DFT results

sulvanite Cu$_3$NbS$_4$ (P-43m), point defect $\mathrm{P_{S}}$, 6.25% P / DFT-LDA / theoretical largest E$_g$ near the Fermi energy: 1.471 eV / theoretical HOMO-LUMO gap: 0.000 eV